bare TiN (100) substrate, surface Ti atom (bonded to 5 N, and to N of the adsorbate; 0.1 Å below the adsorbate-free surface's top heavy atom; one of 2 alike) beside the adsorbed product of the step Zr(NEtMe)4 → Zr(NEtMe)3* + NEtMe*, coverage 0.86 per nm²
functional: r2SCAN on r2SCAN+rVV10 geometries
remark: the product may have lower forms
Bader charge on Ti in the ground state: 1.79 e
q_Bader(Ti) with the core hole (hole charge included): 1.42 e
difference between the highest and lowest initial-state Ti 2p3/2 shifts of like atoms: 0.12 eV